First-principles data

r²SCAN predicts that the (001) surface of orthorhombic CdZnMnTe3 (Imm2, #44) has an E_surf of 0.36 J/m².

r²SCAN gives the (112) surface of D022 tantalum trialuminide an E_surf of 1.80 J/m².

r²SCAN gives the (012) surface of MnFeGa2 (Pmmm) an E_surf of 1.20 J/m².

r²SCAN predicts that the (111) surface of monoclinic Ca4Ni2RhC5 (C2/m, #12) (spin polarization neglected) has an E_surf of 1.02 J/m².